Computed values

Q: What does GGA-PBEsol give for NaAsF4 (Cmcm) (remark: without LO-TO splitting)?
A: The highest-frequency Γ mode without LO–TO splitting is 635 cm^-1.

Q: What does GGA-PBEsol give for CaAl2HfO6 (R32) (P = 9 GPa)?
A: The lattice parameter along the a axis is 5.158 Å, the lattice parameter c is 12.28 Å, the calculated density is 6.490 g/cm³, the mean distance to the closest neighbouring atom is 1.911 Å, the minimum distance from O to its nearest neighbors is 1.837 Å and the largest O–ligand distance in the first coordination shell is 2.035 Å.